orthorhombic In₂Ni₂Au₇ [Immm]
functional: r2SCAN meta-GGA
average volume per atom: 17.6 Å³/atom

Rb2CoF6 [Fm-3m], -1.2% uniaxial strain along [001]
functional: DFT (PBEsol)
density of states within about 0.2 eV of the Fermi energy: 0.897 states/eV per atom
spin polarization around the Fermi energy: -100 %
largest local spin magnetic moment μ_spin: 0.777 μ_B

Ti2Au3 [Cmcm]
functional: EAM (force field)
wavenumber of the lowest-lying optical phonon at the Brillouin zone centre (negative if imaginary): 53.59 1/cm

tetragonal Cr₂YSi₂ [I4/mmm]
functional: PBEsol+SOC
magnetic moment: 0.00 μB per atom

Au2AsSe [R-3m], on the lattice of Au2SbSe
functional: r2SCAN+SOC
density of states within about 0.2 eV of the Fermi energy: 0.478 states/eV per atom
mean carrier speed at the Fermi energy: 7.435 10⁵ m/s

Pd8Al [I4/mmm], at 6 GPa
functional: r2SCAN meta-GGA
calculated VBM–CBM gap: 0.00 eV

triclinic C₈H₆N₂O₂S₄ [P1̄], external pressure of 6 GPa
functional: HSE06+D3
longest center-to-vertex distance in the N coordination polyhedron: 1.433 Å
volume change: -22.21 %

hexagonal Al₃Cu₂IrSc₃ [P6̄2m]
functional: MACE-MPA-0 (machine-learned potential)
wavenumber of the lowest-lying optical phonon at the Brillouin zone centre (negative if imaginary): 102.3 1/cm

Ag8InSn2 [C2/m]
functional: rev-vdW-DF2
remark: doubtful: it includes the strain energy of another functional's geometry
ΔHf: 0.00 eV atom⁻¹

trigonal NbBaSbO₆ [P312]
functional: DFT (PBEsol)
calculated VBM–CBM gap: 2.50 eV

cubic ordered K₀.₇₅Na₀.₂₅NbO₃ [Im3̄m], -3.6% isotropic strain within the (111) plane
functional: r2SCAN meta-GGA
⟨σ∥⟩ (tension positive): -13.46 GPa

monoclinic Sn₂Au₃Ni₃ [Pm], +0.8% isotropic strain within the (001) plane
functional: r2SCAN meta-GGA
average volume per atom: 15.8 Å³/atom

orthorhombic CuZn₇ [Fmmm]
functional: HSE06 hybrid DFT
density of states within about 0.2 eV of the Fermi energy: 0.250 states/eV per atom

orthorhombic Ag₂PdO [Cmcm]
functional: optPBE-vdW
density of states within about 0.2 eV of the Fermi energy: 0.243 states/eV per atom

triclinic PdCo₃Fe [P1̄], under uniaxial strain of +1% in the [010] direction
functional: EAM (force field)
strain energy: 0.423 meV atom⁻¹
axial stress under uniaxial loading (tensile positive): 1.180 GPa

CoPdSi4 [P4/mmm]
functional: DFT (PBEsol)
bulk elastic modulus: 164 GPa